DFT results

Q: What does r2SCAN+rVV10 give for americium monotelluride (AmTe) (space group Fm3̄m)?
A: The K0 is 43 GPa.